Calculated properties

Compound, System, Functional, Remark, Electric quadrupole coupling constant C_Q of the O-17 nucleus [MHz]
amorphous InGaZnO4 with a low mass density of 4.75 g cm⁻³, "O atom (bonded to 1 In, 1 Ga and 1 Zn; 3.16 Å from the defect) at an O vacancy holding one H (charge -1; as H on metal; the missing O was bonded to 2 In and 1 Zn; nearest metals In at 2.1 Å, In at 2.1 Å, Zn at 2.2 Å, Zn at 2.7 Å and Zn at 3.6 Å)", HSE06 on r2SCAN geometries, "such values missed their lab check; a learned potential made the glass; metals trap two of the electrons, and in HSE06 such forms are almost never as stable as charge +1", 5.52